compound; system; theory; remark; ¹¹⁵In NQCC (C_Q) [MHz]
low-density a-InGaZnO4 model with ρ = 5.53 g·cm⁻³; In atom (bonded to 5 O at 2.09 to 2.20 Å), defect-free, quenched sample 7; HSE06 on r²SCAN geometries; "such values missed their lab check, which had only other elements; a learned potential made the glass"; 311